First-principles data

| crystal | symmetry | system | theory | result |
|---|---|---|---|---|
| hexagonal bismuth tellurochloride | P6$_{3}$mc, No. 186 | +4.5% biaxial strain in the (0001) plane, other dimensions held | PBE+D3(BJ) | strain energy E$_{s}$ 25.34 meV/atom; direction-averaged in-plane stress σ$_{ip}$ (positive for tension) 2.614 GPa |
| rhombohedral SiGe | R3m, No. 160 | -2% biaxial strain in the (11-20) plane | MACE-MPA-0 (machine-learned potential) | strain energy E$_{s}$ 9.136 meV/atom; direction-averaged in-plane stress σ$_{ip}$ (positive for tension) -3.433 GPa |
| hexagonal Ti$_{6}$AlSiC$_{4}$ | P$\bar{6}$m2, No. 187 | +2% biaxial strain in the (0001) plane | r2SCAN+D3(BJ)-ATM | strain energy E$_{s}$ 12.36 meV/atom; direction-averaged in-plane stress σ$_{ip}$ (positive for tension) 7.979 GPa |
| hexagonal LaFeNi$_{4}$ | P$\bar{6}$m2, No. 187 | +0.75% biaxial strain in the (0001) plane | MACE-MPA-0 (machine-learned potential) | strain energy E$_{s}$ 0.964 meV/atom; direction-averaged in-plane stress σ$_{ip}$ (positive for tension) 1.375 GPa |
| orthorhombic Pb$_{2}$TiSnO$_{6}$ | Pmm2, No. 25 | +1% biaxial strain in the (001) plane, other dimensions held | GGA-PBE | strain energy E$_{s}$ 2.154 meV/atom; direction-averaged in-plane stress σ$_{ip}$ (positive for tension) 2.828 GPa |
| rock-salt ZnO | Fm-3m | +1% biaxial strain in the (111) plane | rigid-ion Morse (force field) | strain energy E$_{s}$ 2.189 meV/atom; direction-averaged in-plane stress σ$_{ip}$ (positive for tension) 3.808 GPa |
| rhombohedral Li$_{2}$FeNi$_{3}$O$_{8}$ | R$\bar{3}$m, No. 166 | -1.5% uniaxial strain along [0001] | PET-OMat-S (machine-learned potential) | strain energy E$_{s}$ 1.307 meV/atom; longitudinal stress in uniaxial tension (+) or compression (−) -2.799 GPa |
| rhombohedral scandium aluminate | R32, No. 155 | +1.2% uniaxial strain along [0001] | PET-OMat-S (machine-learned potential) | strain energy E$_{s}$ 1.199 meV/atom; longitudinal stress in uniaxial tension (+) or compression (−) 3.058 GPa |
| orthorhombic GaAlP$_{2}$ | Pmn2$_{1}$, No. 31 | +3% biaxial strain in the (001) plane | GGA-PBE | strain energy E$_{s}$ 14.27 meV/atom; direction-averaged in-plane stress σ$_{ip}$ (positive for tension) 3.534 GPa |
| monoclinic PbCd$_{3}$Se$_{4}$ | Cm, No. 8 | -2.4% biaxial strain in the (100) plane | LDA | strain energy E$_{s}$ 7.719 meV/atom; direction-averaged in-plane stress σ$_{ip}$ (positive for tension) -1.721 GPa |
| orthorhombic Hf$_{2}$Zr$_{2}$NbC$_{3}$N$_{2}$ | Imm2, No. 44 | -4.5% biaxial strain in the (100) plane, other dimensions held | PET-OMat-S (machine-learned potential) | strain energy E$_{s}$ 103.3 meV/atom; direction-averaged in-plane stress σ$_{ip}$ (positive for tension) -33.47 GPa |
| orthorhombic Pt$_{4}$GeSi$_{3}$ | Pmc2$_{1}$, No. 26 | +2% uniaxial strain along [010] | r²SCAN | strain energy E$_{s}$ 3.361 meV/atom; longitudinal stress in uniaxial tension (+) or compression (−) 3.667 GPa |